Calculated properties

[HSE] a Ge dangling bond (backed by two Ge and one O) near the interface of Al2O3 on Ge(001), 0.3 Å into the Ge from interface 2, the lower (001) face of Ge against Al2O3, total charge 0, reaction: Ge-H + HF → Ge-F + H2 (remark: one path at one site in one model; the products have a lower arrangement; not checked against measurements): activation energy of the reverse reaction = 0.65 eV
[HSE06 ΔSCF on r²SCAN+rVV10 geometries] clean α-Al2O3(0001) surface, surface Al atom (bonded to 5 O; 1.7 Å below the adsorbate-free surface's top heavy atom) beside the adsorbed product of the step WF5* → WF4* + F* (earlier: WF6 dissociates at its bond to F), coverage 0.73 per nm² (remark: its lab check passed, but had no case like this; its calibration, in a metal, may not carry over; the product may have lower forms): BE(Al 2p3/2) relative to E_vac of the surface prior to adsorption (single-line experimental calibration) = 79.48 eV
[DD-PBE0 on HSE06 geometries] GaAs (gallium arsenide), Ir_i center, charge +2, spin 1/2, about Cs symmetry, nucleus: As with 1 Ir at 2.42 Å and 3 Ga at 2.47 to 2.51 Å, 2.42 Å from the atom with the most spin, mean of 2 alike: ⁷⁵As nuclear quadrupole coupling constant = 54.8 MHz, Voronoi spin population of the atom = 0.048 electrons
[HSE] monoclinic HfO2 in P21/c, Pd on Hf's site, charge +2, spin 1, about C1 symmetry, nucleus: O with 3 Hf at 2.16 to 2.22 Å, 2.61 Å from the atom with the most spin: ¹⁷O Fermi contact term = -24.6 MHz, anisotropic ¹⁷O hyperfine coupling constant b (A∥ = a + 2b) = -60.4 MHz, eQV_zz/h at the ¹⁷O nucleus = -13.1 MHz, asymmetry parameter of the electric-field-gradient (EFG) tensor = 0.03, Voronoi spin population of the atom = 0.785 electrons, integrated s spin density inside the atomic PAW sphere = 0.012 electrons
[HSE] diamond (C), O_C–V_C complex, charge +1, spin 1/2, about Cs symmetry (remark: may be spin-contaminated): integrated spin density summed over all C sites = 0.99 electrons, integrated spin density summed over all O sites = 0.01 electrons
[B3LYP-D4/C-PCM] the first transition state in the aqueous cleavage of the Si-O bond of SiF3-OSi(OH)3 (a cluster model of SiO2) by H3PO4, 2 further explicit waters, etchant at 1 mol/L, associative path; at this point: Si-O forms: Si–O distance to the leaving group = 1.607 Å, absolute value of the imaginary frequency = 155 1/cm, length of the forming Si–O bond = 2.263 Å, entering group–reaction centre–leaving group angle = 82 deg
[harmonic transition-state theory on r²SCAN+rVV10//rev-vdW-DF2] reaction SiH3CH3* → CH3* + SiH3* on Si-terminated C54-TiSi2(111) precovered with 10.3 CH3 per nm², 1.36 nm² cell (remark: the same calculation in rev-vdW-DF2 missed its lab check on clean surfaces' barriers; the layer has a lower arrangement that the search missed; the surface itself rearranges; counts from the reactant's rearranged layer; may include a further rebuilding of the surface; the barrier may be too low, as DFT didn't follow the whole path): log10 of the reactive uptake coefficient at 300 °C, excluding site blocking by the layer = -26.9
[HSE06 on r²SCAN geometries] amorphous In-Zn oxide (In:Zn = 1:1), O atom (neighbours Zn at 1.90 Å (which has 4 O), Zn at 1.96 Å (3 O), In at 2.05 Å (6 O), Zn at 2.29 Å (4 O); 2.52 Å from the defect) at an O vacancy with one H 2.3 Å away (charge -1; as H on metal; the missing O was bonded to 1 In and 3 Zn; the metals nearest to the vacant site are In at 1.9 Å, Zn at 2.0 Å, Zn at 2.2 Å, Zn at 2.2 Å and In at 3.0 Å) (remark: such values missed their lab check; a learned potential made the glass; it may ionize in a larger cell; metals trap two of the electrons, and in HSE06 such forms are almost never as stable as charge +1): ¹⁷O quadrupole coupling constant (C_Q) = 2.00 MHz, EFG tensor asymmetry = 0.76
[r²SCAN+rVV10] SiO2 (amorphous, surface OH: 4.1 nm⁻²), band of the antisymmetric C-H stretch of CH3 bonded to O (6 modes per cell) at the reacting site before the step O-H* + O-Hf(OMe)3* → (O)2Hf(OMe)2* + MeOH (earlier: Hf(OMe)4 monomer binds at O-H and loses OMe as MeOH), 1.5 nm² cell (remark: not checked against measurements; one small patch, and a learned potential made the glass): surface-normal component of the infrared intensity per cell = 28 km/mol
[optB86b-vdW on r²SCAN geometries] NbSi2 in P6222, Au migration by the vacancy mechanism, on Nb's site, paired with a vacancy of Nb (remark: not checked against measurements): solute–vacancy binding energy (positive = attractive) = 0.29 eV
[optB88-vdW//rev-vdW-DF2] splitting of SiCl4* into SiCl3* and Cl* on Si-terminated RhSi(011) in the MnP structure type, indexed with b < a < c, precovered by 12.6 Si per square nanometre, 1.58 nm² cell (remark: the same calculation in rev-vdW-DF2 missed its lab check on clean surfaces' barriers; the search may have missed a lower arrangement of the layer; the saddle is mainly another motion than the bond's breaking; it binds differently on the clean surface): ΔΔE_TS (covered − clean, each vs. gas phase) = -0.40 eV
[RPBE//rev-vdW-DF2] CH3CHCH3* → CH3CCH3* + H* on Al/Cu-terminated η2-CuAl(001) (axes b < c < a): forward activation barrier from the adsorbed reactant = 1.62 eV
[DD-PBE0 on HSE06 geometries] GaN (gallium nitride), Cd_Ga–Ga_i complex, charge +1, spin 1/2, about Cs symmetry, nucleus: N with 4 Ga at 1.94 to 1.95 Å, 4.88 Å from the atom with the most spin (remark: this charge is never the stable one; the sign means little, as η is near 1): ¹⁴N nuclear quadrupole coupling constant = 0.19 MHz
[LAK + defect scattering theory] CoSi2 (cobalt silicide) in Fm-3m, #225, one extra Sb atom, having taken the site of one Si, which it pushed off (remark: not checked against measurements; less reliable, as a host atom has left its site; probably only metastable against splitting into two defects): Δρ_0/c in the dilute limit = 16.3 μΩ cm per at.%
[PBE0-D3(BJ)//ωB97X-D3(BJ)] gas-phase ion-pair formation e⁻ + Se(NH2)(OtBu) → Se(OtBu)⁺ + NH2⁻ + e⁻ (remark: not checked against measurements): thermochemical threshold E_th(0 K) = 10.12 eV
[PBEsol ΔSCF on HSE06 geometries] (001) silicon with HfO2 over an interlayer of SiO2, O atom (bonded to 2 Si at 1.61 Å with an angle of 134°; 2.6 Å from the defect's centre; 1.3 Å into the amorphous SiO2 from the Si/SiO2 interface at the channel's upper face) at interstitial O (charge 0; 0.8 Å into the Si from the Si/SiO2 interface at the channel's upper face) in a stack (remark: atoms' shifts narrowly missed their lab check; one small model of the interface): E_B(O 1s, with defect) − E_B(O 1s, same atom without defect) = 0.16 eV, O 1s binding-energy shift excluding final-state screening, vs. the same atom with no defect = -0.08 eV, final-state contribution to the O 1s core-level shift relative to the same atom without the defect = 0.24 eV